Calculated properties

When Al2Si2O7 [P-1, #2] is calculated with r²SCAN, the bulk modulus B0 is 154 GPa.

We ran r2SCAN+rVV10 on CeTeBr [Pnma, #62] (remark: the magnetic order is undecided) and found that its highest magnetic moment on any atom is 1.02 Bohr magnetons, its magnetization is 0.11 T and its energy change from FM to the most stable non-FM ordering is 0.0 meV per magnetic atom.

When KCuPtS3 [Cmcm, #63] is calculated with r²SCAN, the magnetic moment is 0.00 μB/atom.

We ran r²SCAN on BaCaZr2O6 [Pmn21, #31] and found that its mass density is 5.43 g/cm3, its signed distance to the hull of all other phases (positive above) is 41 meV atom⁻¹ and its cohesive energy of the solid is 6.81 eV per atom.

We ran HSE on Li2SrCaCuPN4 [P21, #4] and found that its E_f is -0.75 eV per atom.

When CuZn2AlS4 (001) [P-42m, #111] is calculated with the study of adsorption in HSE06+D4 (starting from r2SCAN's structures), the HSE06-D4 adsorption energy of CO is -0.33 eV.

We ran GGA-PBEsol on BaAc6Sb4Te2Se [I4/mmm, #139] and found that its magnetic moment is 0.00 μB/atom.

When Li2CuAs [F-43m] is calculated with an optimally tuned hybrid (PBE-based), the tuned SR EXX fraction is 24.4 % and the spread of the WF selected for tuning is 3.26 Å².

When chalcopyrite copper gallium disulfide is calculated with r2SCAN+rVV10, the mass density is 4.46 g/cm3, the signed distance to the hull of all other phases (positive above) is -67 meV atom⁻¹ and the cohesive energy of the solid is 4.04 eV per atom. When it is measured, the density is 4.35 g/cm³ (chalcopyrite).

When LaPd5Si [P4/mmm, #123] is calculated with r²SCAN, the bulk modulus B0 is 138 GPa.

When Pt4Ge2As3Se3 (001) [P21, #4] is calculated with the study of adsorption in HSE06 (starting from r2SCAN's structures), the E_ads(H) from HSE06 is -0.22 eV, the E_ads(S) from HSE06 is 0.32 eV and the E_ads(H) − E_ads(S) (HSE06) is -0.53 eV.

We ran r2SCAN+rVV10 on LiGdHg10Se4S8 (010) [Pc, #7] and found that its surface energy γ is 0.35 J m⁻².